Calculated properties

Task: estimate the ωB97M-V/SMD//B3LYP-D4 result for the aqueous cleavage of the Si-H bond of Si(BH3⁻)(SiH3)(OH)-H (a cluster model of silicon with boron) by HF (associative pathway, 3 additional explicit waters, etchant concentration 1 mol/L) (remark: this method missed its lab check; the change with temperature is unreliable).
Answer: Gibbs free energy barrier at 80 °C (largest rise from the reactants or any preceding minimum) 119.2 kJ/mol and log10 of the per-bond transition state theory rate in s⁻¹ at 80 °C in 1 M etchant -4.8

Q: What does ωB97M-V/SMD//B3LYP-D4 give for H2F3⁻-mediated Si–O bond scission in the SiO2 model cluster Si(OSiH3)2F-OSiH3 in water (associative pathway, 3 additional explicit waters, etchant concentration 1 mol/L) (remark: this method missed its lab check; the change with temperature is unreliable)?
A: The Gibbs free energy barrier at 80 °C (largest rise from the reactants or any preceding minimum) is 57.2 kJ/mol and the log10 of the per-bond transition state theory rate in s⁻¹ at 80 °C in 1 M etchant is 4.4.

Q: What does ωB97M-V/SMD//B3LYP-D4 give for H3PO4-induced Si–O bond scission of the Si(OH)3-OB(OH)3⁻ anion, a cluster model for borosilicate glass, in water (associative pathway, 3 additional explicit waters, etchant concentration 1 mol/L) (remark: this method missed its lab check; the change with temperature is unreliable)?
A: The Gibbs free energy barrier at 80 °C (largest rise from the reactants or any preceding minimum) is 61.4 kJ/mol, the log10 of the per-bond transition state theory rate in s⁻¹ at 80 °C in 1 M etchant is 3.8, the Gibbs free energy barrier at 160 °C (largest rise from the reactants or any preceding minimum) is 81.2 kJ/mol and the log10 of the per-bond transition state theory rate in s⁻¹ at 160 °C in 1 M etchant is 3.2.

Q: What does ωB97M-V/SMD//B3LYP-D4 give for the aqueous cleavage of the Ge-Si bond of Ge(OSiH3)3-SiH3 (a cluster model of SiGe under its native oxide) by water (3 further explicit waters, in pure water, direct path with no adduct) (remark: this method missed its lab check; the change with temperature is unreliable; ωB97M-V's barriers for Ge and SiGe are far above those from measured etch rates)?
A: The Gibbs free energy barrier at 80 °C (largest rise from the reactants or any preceding minimum) is 192.9 kJ/mol, the lg(k/s⁻¹) per bond from Eyring theory in pure H2O at 80 °C is -15.7, the Gibbs free energy barrier at 160 °C (largest rise from the reactants or any preceding minimum) is 206.5 kJ/mol and the lg(k/s⁻¹) per bond from Eyring theory in pure H2O at 160 °C is -11.9.

Task: estimate the ωB97M-V/SMD//B3LYP-D4 result for Si–Si bond cleavage in the silicon cluster model SiH3-SiH3 by OH⁻ in aqueous solution (associative pathway, 3 additional explicit waters, etchant concentration 1 mol/L) (remark: this method missed its lab check; the change with temperature is unreliable).
Answer: Gibbs free energy barrier at 80 °C (largest rise from the reactants or any preceding minimum) 60.4 kJ/mol and log10 of the per-bond transition state theory rate in s⁻¹ at 80 °C in 1 M etchant 3.9

Q: What does ωB97M-V/SMD//B3LYP-D4 give for neutral Hf–O bond hydrolysis in Hf(OH)3–OHf(OH)3 (HfO2 cluster model) in water (hydrolytic cleavage in neat water with 3 additional explicit waters) (remark: this method missed its lab check; the change with temperature is unreliable; the metal has fewer neighbors than in many solids, so may react far more easily than its film; the metal may hold too few waters; ωB97M-V's barriers on metals are below measured ones; forms with a further bridge, which can be much lower, were left out)?
A: The Gibbs free energy barrier at 80 °C (largest rise from the reactants or any preceding minimum) is 67.2 kJ/mol, the lg(k/s⁻¹) per bond from Eyring theory in pure H2O at 80 °C is 2.9, the Gibbs free energy barrier at 160 °C (largest rise from the reactants or any preceding minimum) is 69.3 kJ/mol and the lg(k/s⁻¹) per bond from Eyring theory in pure H2O at 160 °C is 4.6.

Task: estimate the ωB97M-V/SMD//B3LYP-D4 result for Si–O bond cleavage in Si(OSiH3)2(OH)-OSiH3 (a cluster model of SiO2) by H2SO4 in aqueous solution (3 extra explicit H2O, [preassociated etchant] = 1 M, associative mechanism) (remark: this method missed its lab check; the change with temperature is unreliable).
Answer: Gibbs free energy barrier at 80 °C (largest rise from the reactants or any preceding minimum) 80.8 kJ/mol, log10 k (Eyring, per bond, k in s⁻¹, 80 °C, 1 M preassociated etchant) 0.9, Gibbs free energy barrier at 160 °C (largest rise from the reactants or any preceding minimum) 98.5 kJ/mol and log10 k (Eyring, per bond, k in s⁻¹, 160 °C, 1 M preassociated etchant) 1.1

Task: estimate the ωB97M-V/SMD//B3LYP-D4 result for the aqueous cleavage of the Si-Si bond of Si(OH)3-SiH2OH (a cluster model of silicon) by HF (3 further explicit waters, etchant at 1 mol/L, associative path) (remark: this method missed its lab check; the change with temperature is unreliable).
Answer: Gibbs free energy barrier at 80 °C (largest rise from the reactants or any preceding minimum) 90.4 kJ/mol and log10 of the per-bond transition state theory rate in s⁻¹ at 80 °C in 1 M etchant -0.5

Q: What does ωB97M-V/SMD//B3LYP-D4 give for aqueous-phase Si–N bond rupture by H3PO4 at a corner Si(OH)-NH linkage (silicon nitride modelled as a Si4(NH)6 cage with H on its other corners) (associative pathway, 3 additional explicit waters, etchant concentration 1 mol/L) (remark: this method missed its lab check; the change with temperature is unreliable; ωB97M-V's Si-N barriers are far below those from measured etch rates)?
A: The Gibbs free energy barrier at 80 °C (largest rise from the reactants or any preceding minimum) is 11.4 kJ/mol, the log10 of the per-bond transition state theory rate in s⁻¹ at 80 °C in 1 M etchant is 11.2, the Gibbs free energy barrier at 160 °C (largest rise from the reactants or any preceding minimum) is 27.7 kJ/mol and the log10 of the per-bond transition state theory rate in s⁻¹ at 160 °C in 1 M etchant is 9.6.

Q: What does ωB97M-V/SMD//B3LYP-D4 give for the aqueous cleavage of the Si-N bond of SiF3-NHSiH3 (a cluster model of silicon nitride) by H2PO4⁻ (3 further explicit waters, etchant at 1 mol/L, associative path) (remark: this method missed its lab check; the change with temperature is unreliable; ωB97M-V's Si-N barriers are far below those from measured etch rates)?
A: The Gibbs free energy barrier at 80 °C (largest rise from the reactants or any preceding minimum) is 40.0 kJ/mol, the log10 of the per-bond transition state theory rate in s⁻¹ at 80 °C in 1 M etchant is 6.9, the Gibbs free energy barrier at 160 °C (largest rise from the reactants or any preceding minimum) is 47.0 kJ/mol and the log10 of the per-bond transition state theory rate in s⁻¹ at 160 °C in 1 M etchant is 7.3.

Q: What does ωB97M-V/SMD//B3LYP-D4 give for Si-C bond breaking by F⁻ in the water-solvated Si(CH3)2(OH)-CH3 cluster model of a low-dielectric-constant organosilicate (microsolvated by 3 additional H2O, c(etchant) = 1 mol/L, direct path without an adduct) (remark: this method missed its lab check; the change with temperature is unreliable)?
A: The Gibbs free energy barrier at 80 °C (largest rise from the reactants or any preceding minimum) is 181.5 kJ/mol and the log10 of the per-bond transition state theory rate in s⁻¹ at 80 °C in 1 M etchant is -14.0.

Task: estimate the ωB97M-V/SMD//B3LYP-D4 result for the aqueous cleavage of the Si-O bond of Si(OSiH3)(OH)2-OSiH3 (a cluster model of SiO2) by water (helped by NH4⁺) (3 further explicit waters, etchant at 1 mol/L, associative path) (remark: this method missed its lab check; the change with temperature is unreliable).
Answer: Gibbs free energy barrier at 80 °C (largest rise from the reactants or any preceding minimum) 106.0 kJ/mol and log10 of the per-bond transition state theory rate in s⁻¹ at 80 °C in 1 M etchant -2.8